DFT results

| Formula | Symmetry | Method | E_form [eV atom⁻¹] | measured |
|---|---|---|---|---|
| LiAgF4 | Pmna, No. 53 | r²SCAN | -1.85 | - |
| Pt6Cu2B | Fm-3m | GGA-PBE | -0.14 | - |
| Li3PtBi | R3m | r²SCAN | -0.52 | - |
| ScPdP | Pnma, No. 62 | r²SCAN | -1.33 | - |
| NaYI2F2 | Pmma, No. 51 | HSE06+D3 | -2.74 | - |
| SrNb2O6 (strontium metaniobate) | P-3c1, No. 165 | r²SCAN | -3.10 | - |
| Mo2C | Pbcn | r²SCAN | -0.13 | formation enthalpy = -52.3 kJ/mol (orthorhombic, 298 K) |
| ScZrCl6 | Pmma, No. 51 | r²SCAN+rVV10 | -2.27 | - |